First-principles data

GaP3Sb2 in P-6m2, #187 by DFT (PBEsol) -> density of electronic states g(E) within roughly 0.2 eV on either side of the Fermi level 0.351 states/eV per atom